Calculated properties

compound, space group, system, method, remark, result
PNO2Br6, C2/m, -, rev-vdW-DF2, -, d_avg (Br site to first-shell neighbours) 2.399 Å
Al4SnSb2Se, I-42m, in the unit cell of Ga4SnSb2Se, DFT (PBEsol), -, incompressibility 55 GPa
CuCoRhF6, P312, spins parallel, TM, -, magnetization M 0.33 μB per atom
Sr2CoB2O6, C2/m, under biaxial strain of +3% in the (001) plane, DFT (PBEsol), -, mean atomic volume 11.5 Å³ per atom
C2N2S2Se, Pnma, pressurized to 1 GPa, rVV10, -, average electron effective mass 0.72 m₀
V3B2, P4/mbm, +0.8% biaxial strain in the (001) plane, vdW-DF-cx, -, optical reflectivity at a wavelength of 589 nm 53.87 %; n(589 nm) 3.821; optical extinction coefficient at a wavelength of 589 nm 3.145; n(193 nm) 1.370; optical extinction coefficient at a wavelength of 193 nm 2.367
CaSbO3, C2/m, -, hybrid DFT (HSE06), -, theoretical minimum direct energy gap 2.925 eV
SnC2N2Se2, P-1, pressurized to 3 GPa, MS1, doubtful, hole conductivity effective mass (directional harmonic mean) 0.754 m₀
BaPbBr, R-3m, -, HSE06+D3(BJ), -, theoretical electronic band gap 0.00 eV
MgSnZn2O4, Pmm2, -, DFT (r2SCAN), -, average electron effective mass 0.55 m₀
TiSi2O6, C222, -, SCAN, doubtful: it includes the strain energy of another functional's geometry, formation energy from the elements -3.13 eV/atom
Ba3FeSn2O9, P-3m1, pressurized to 2.5 GPa, AM05, -, magnetization M 0.27 μB per atom